Computed values

[PW91] Cu₄Ge₂Zr₃ (P6̄2m, no. 189), under uniaxial strain of +2% in the [11̄00] direction, other dimensions fixed: near-Fermi-level density of states (DOS, window half-width ≈ 0.2 eV) = 0.382 states/eV per atom
[DFT (PBE)] LaTe₆Y (Amm2, no. 38) (remark: doubtful): near-Fermi-level density of states (DOS, window half-width ≈ 0.2 eV) = 0.264 states/eV per atom
[DFT (PBEsol)] Al₂BiO₆Ru (R3, no. 146), at 5 GPa: near-Fermi-level density of states (DOS, window half-width ≈ 0.2 eV) = 0.422 states/eV per atom, spin polarization P close to the Fermi level = -90.61 %, largest local spin magnetic moment μ_spin = 0.739 μB
[DFT (PBE)] BInPSb (Pmm2, no. 25): near-Fermi-level density of states (DOS, window half-width ≈ 0.2 eV) = 0.472 states/eV per atom, average electron speed at the Fermi level = 6.394 10⁵ m/s
[DFT-LDA] N₅Nb₄Zr (R3̄m, no. 166), in the unit cell of Hf₄ZrN₅: near-Fermi-level density of states (DOS, window half-width ≈ 0.2 eV) = 0.471 states/eV per atom
[DFT (PBEsol)] epsilon-TiH2 (I4/mmm): near-Fermi-level density of states (DOS, window half-width ≈ 0.2 eV) = 0.376 states/eV per atom, average electron speed at the Fermi level = 2.479 10⁵ m/s, G_VRH = 26.75 GPa, E_VRH = 75.77 GPa, elastic stiffness c11 = 237.1 GPa, elastic stiffness c12 = 109.7 GPa
[r2SCAN meta-GGA] CGe₄Sn₂Zr₃ (Imm2, no. 44): near-Fermi-level density of states (DOS, window half-width ≈ 0.2 eV) = 0.168 states/eV per atom
[r2SCAN meta-GGA] N₃Nb₂Zr (P3̄m1, no. 164): near-Fermi-level density of states (DOS, window half-width ≈ 0.2 eV) = 0.399 states/eV per atom
[DFT (PBE)] AuIn2 (Fm-3m): near-Fermi-level density of states (DOS, window half-width ≈ 0.2 eV) = 0.351 states/eV per atom, average electron speed at the Fermi level = 11.51 10⁵ m/s, G_VRH = 17.92 GPa, E_VRH = 48.27 GPa, elastic stiffness c11 = 74.13 GPa, elastic stiffness c12 = 41.77 GPa
[SCAN] HfN₂V (P6̄m2, no. 187): near-Fermi-level density of states (DOS, window half-width ≈ 0.2 eV) = 0.402 states/eV per atom
[DFT (PBEsol)] CoRuSi₂ (P4/mmm, no. 123), at 12 GPa: near-Fermi-level density of states (DOS, window half-width ≈ 0.2 eV) = 0.431 states/eV per atom
[r2SCAN meta-GGA] CrF₄In₂ (I4/mmm, no. 139): near-Fermi-level density of states (DOS, window half-width ≈ 0.2 eV) = 0.332 states/eV per atom, spin polarization P close to the Fermi level = 37.76 %
[rev-vdW-DF2] ClFe₂P (P4mm, no. 99), +2% uniaxial strain parallel to [110]: near-Fermi-level density of states (DOS, window half-width ≈ 0.2 eV) = 0.716 states/eV per atom, average electron speed at the Fermi level = 2.237 10⁵ m/s, spin polarization P close to the Fermi level = -24.53 %, largest local spin magnetic moment μ_spin = 2.093 μB, E_strained − E_unstrained = 3.111 meV/atom, σ_uniaxial (tensile > 0) = 3.018 GPa
[PW91] Heusler Co₂GeMn, in the unit cell of MnCo₂Si: near-Fermi-level density of states (DOS, window half-width ≈ 0.2 eV) = 0.296 states/eV per atom, average electron speed at the Fermi level = 5.359 10⁵ m/s, spin polarization P close to the Fermi level = 98.67 %, largest local spin magnetic moment μ_spin = 2.903 μB; vs experimental value: unstrained Co2GeMn (L21, Fm-3m): ordered moment = 3.6 μB (for Mn)
[LAK] HfO₆PbTi₂ (P4/mmm, no. 123): near-Fermi-level density of states (DOS, window half-width ≈ 0.2 eV) = 0.286 states/eV per atom
[r2SCAN meta-GGA] rocksalt lanthanum monosulphide (Fm3̄m, no. 225): near-Fermi-level density of states (DOS, window half-width ≈ 0.2 eV) = 0.553 states/eV per atom, average electron speed at the Fermi level = 7.238 10⁵ m/s
[r2SCAN meta-GGA] MnSnSe3 (R3), +2% uniaxial strain along [0001], other dimensions held: near-Fermi-level density of states (DOS, window half-width ≈ 0.2 eV) = 0.421 states/eV per atom, spin polarization P close to the Fermi level = 39.40 %, largest local spin magnetic moment μ_spin = 4.287 μB
[SCAN] CrO₆W (P4/mmm, no. 123): near-Fermi-level density of states (DOS, window half-width ≈ 0.2 eV) = 0.395 states/eV per atom
[PBE+rVV10L+U] SbRuO3 (P4mm): near-Fermi-level density of states (DOS, window half-width ≈ 0.2 eV) = 0.429 states/eV per atom
[WC] SSeTi, sheet: near-Fermi-level density of states (DOS, window half-width ≈ 0.2 eV) = 0.267 states/eV per atom
[DFT (PBE)] titanium(IV) telluride, sheet (remark: doubtful): near-Fermi-level density of states (DOS, window half-width ≈ 0.2 eV) = 0.488 states/eV per atom
[DFT (PBEsol)] CaCoFeSb₂ (I4̄m2, no. 119) (remark: not the ground state): near-Fermi-level density of states (DOS, window half-width ≈ 0.2 eV) = 0.954 states/eV per atom, spin polarization P close to the Fermi level = -20.72 %, largest local spin magnetic moment μ_spin = 1.842 μB
[DFT-LDA] Au₂In₂PdSb (P4̄m2, no. 115): near-Fermi-level density of states (DOS, window half-width ≈ 0.2 eV) = 0.363 states/eV per atom
[DFT (PBEsol)] Mo2Co2NiSi4 (P3m1), +3% biaxial strain in the (0001) plane, other dimensions held (remark: doubtful: the k-mesh, or the interpolation on it, may be too coarse): near-Fermi-level density of states (DOS, window half-width ≈ 0.2 eV) = 0.621 states/eV per atom
[rVV10] Zr2InS3 (P-3m1), +1.6% biaxial strain in the (10-10) plane: near-Fermi-level density of states (DOS, window half-width ≈ 0.2 eV) = 0.487 states/eV per atom
[DFT (PBE)] ordered Ti₀.₅Zr₀.₅SeTe, sheet, in the unit cell of HfZrSe₂Te₂ (remark: doubtful): near-Fermi-level density of states (DOS, window half-width ≈ 0.2 eV) = 0.225 states/eV per atom
[r2SCAN meta-GGA] fluorite-type gold dialuminide: near-Fermi-level density of states (DOS, window half-width ≈ 0.2 eV) = 0.292 states/eV per atom, average electron speed at the Fermi level = 11.20 10⁵ m/s
[DFT (PBEsol)] ordered Sr₀.₅Ca₀.₅RuO₃ (Amm2, no. 38), under uniaxial strain of -3% in the [010] direction, other dimensions fixed: near-Fermi-level density of states (DOS, window half-width ≈ 0.2 eV) = 0.729 states/eV per atom, E_strained − E_unstrained = 13.75 meV/atom, σ_uniaxial (tensile > 0) = -12.05 GPa
[LDA (VWN)] rocksalt manganese monotelluride (Fm3̄m, no. 225) (remark: not the ground state): near-Fermi-level density of states (DOS, window half-width ≈ 0.2 eV) = 0.763 states/eV per atom, average electron speed at the Fermi level = 4.819 10⁵ m/s, spin polarization P close to the Fermi level = -30.80 %, largest local spin magnetic moment μ_spin = 4.104 μB; vs experimental value: MnTe (NiAs type, P63/mmc): ordered moment = 5 μB (for Mn)
[r2SCAN meta-GGA] SnPb4Ge5 (I-4): near-Fermi-level density of states (DOS, window half-width ≈ 0.2 eV) = 0.103 states/eV per atom
[DFT (PBEsol)] CoFe₂Pd (Cmmm, no. 65), biaxially strained by -1% in the (010) plane: near-Fermi-level density of states (DOS, window half-width ≈ 0.2 eV) = 0.758 states/eV per atom, spin polarization P close to the Fermi level = -56.79 %, largest local spin magnetic moment μ_spin = 2.774 μB, average in-plane normal stress (+ tensile, − compressive) = -0.891 GPa
[DFT (PBE)] ordered Mn₃In₀.₅Ga₀.₅C (P4/mmm, no. 123): near-Fermi-level density of states (DOS, window half-width ≈ 0.2 eV) = 0.753 states/eV per atom, spin polarization P close to the Fermi level = -42.44 %, largest local spin magnetic moment μ_spin = 2.628 μB